formula & symmetry & system & functional & result \\
\hline
rhombohedral RbIrSe2 & R-3m, no. 166 & - & GAM & frequency of the lowest Γ-point optical mode (negative values denote imaginary frequencies) 62.89 cm-1 \\
tetragonal Ba2IrH5 & I4mm, no. 107 & - & vdW-DF-C09 & frequency of the lowest Γ-point optical mode (negative values denote imaginary frequencies) 90.42 cm-1 \\
In3Te4 & R-3m & -0.75% uniaxial strain along [1-100] & rVV10 & frequency of the lowest Γ-point optical mode (negative values denote imaginary frequencies) 13.28 cm-1 \\
rhombohedral RbGeP & R3m, no. 160 & - & PET-OMAD-S (machine-learned potential) & frequency of the lowest Γ-point optical mode (negative values denote imaginary frequencies) 73.52 cm-1 \\
tetragonal Pd5Pt & P4/mmm, no. 123 & - & PET-OMAD-S (machine-learned potential) & frequency of the lowest Γ-point optical mode (negative values denote imaginary frequencies) 61.71 cm-1 \\
Sc2RuAl & P4/mmm & at 1.5 GPa & HSE06 & frequency of the lowest Γ-point optical mode (negative values denote imaginary frequencies) 172.0 cm-1 \\
orthorhombic Mo3B4 & Immm, no. 71 & - & PBEsol & frequency of the lowest Γ-point optical mode (negative values denote imaginary frequencies) 103.1 cm-1 \\
CdHg4SeTe4 & R3m & - & PBEsol & frequency of the lowest Γ-point optical mode (negative values denote imaginary frequencies) 16.78 cm-1 \\
rhombohedral Cd3Mg2Se2Te3 & R3m, no. 160 & - & r²SCAN & frequency of the lowest Γ-point optical mode (negative values denote imaginary frequencies) 22.23 cm-1 \\
rhombohedral Ca2PtGaO6 & R-3, no. 148 & - & PBEsol & frequency of the lowest Γ-point optical mode (negative values denote imaginary frequencies) 54.14 cm-1 \\
tetragonal Zr3Au2Ga & P4/mmm, no. 123 & - & PBEsol & frequency of the lowest Γ-point optical mode (negative values denote imaginary frequencies) 64.17 cm-1; 300 K lattice-scattering resistivity in the basal plane 16.43 uOhm cm; phonon contribution to the c-axis resistivity at 300 K 46.00 uOhm cm; electron-phonon coupling constant λ 0.487; electron MFP at 300 K 5.705 nm \\
γ-MoC & P-6m2, no. 187 & (0001) plane strained biaxially by +2%, remaining dimensions unchanged & HSE03 & frequency of the lowest Γ-point optical mode (negative values denote imaginary frequencies) 502.0 cm-1 \\
Al4P3As & P-4m2 & +2% biaxial strain in the (001) plane & r²SCAN & frequency of the lowest Γ-point optical mode (negative values denote imaginary frequencies) 105.9 cm-1 \\
tetragonal MgNiP & P4/nmm, no. 129 & - & LDA & frequency of the lowest Γ-point optical mode (negative values denote imaginary frequencies) 142.8 cm-1 \\
CuPt7Ge2 & Cm & - & PBEsol & frequency of the lowest Γ-point optical mode (negative values denote imaginary frequencies) 47.32 cm-1 \\
rhombohedral InGaAsSb & R3m, no. 160 & - & PBEsol & frequency of the lowest Γ-point optical mode (negative values denote imaginary frequencies) 29.41 cm-1 \\
trigonal Ni2Cd3 & P-3m1, no. 164 & - & HSE03 & frequency of the lowest Γ-point optical mode (negative values denote imaginary frequencies) 92.00 cm-1 \\
gamma-NaAlO2 & - & - & PBEsol & frequency of the lowest Γ-point optical mode (negative values denote imaginary frequencies) 58.59 cm-1; average lattice thermal conductivity at 300 K 4.656 W/mK; in-plane (⊥ c) lattice thermal conductivity at 300 K 4.055 W/mK; phonon thermal conductivity along the c-axis at 300 K 5.857 W/mK; orientation-averaged phonon thermal conductivity at 300 K for isotopically pure material 4.657 W/mK \\
rhombohedral NiO2 & R-3m, no. 166 & - & r²SCAN+D3(BJ) & frequency of the lowest Γ-point optical mode (negative values denote imaginary frequencies) 531.6 cm-1 \\
SrIrO3 & Imma & - & PBEsol & frequency of the lowest Γ-point optical mode (negative values denote imaginary frequencies) 98.63 cm-1 \\
HfPt2Cu & P4/mmm & - & PBEsol & frequency of the lowest Γ-point optical mode (negative values denote imaginary frequencies) 96.75 cm-1; 300 K lattice-scattering resistivity in the basal plane 46.46 uOhm cm; phonon contribution to the c-axis resistivity at 300 K 13.13 uOhm cm; electron-phonon coupling constant λ 0.363; electron MFP at 300 K 5.689 nm \\
rhombohedral Hg2Zn3Se4Te & R3m, no. 160 & pressurized to 8 GPa & Stillinger-Weber (force field) & frequency of the lowest Γ-point optical mode (negative values denote imaginary frequencies) 33.41 cm-1 \\
rhombohedral CsYTeSe & R3m, no. 160 & lattice fixed to that of CsAcTeSe & r²SCAN & frequency of the lowest Γ-point optical mode (negative values denote imaginary frequencies) 37.51 cm-1; mean high-frequency relative permittivity 5.021; polarization-averaged long-wavelength refractive index 2.241; optical anisotropy Δn (ne − no) -0.283 \\
monoclinic Pb2Sn2Se2STe & Cm, no. 8 & ε_biax = +2% in the (001) plane & PET-OMat-S (machine-learned potential) & frequency of the lowest Γ-point optical mode (negative values denote imaginary frequencies) -38.32 cm-1 \\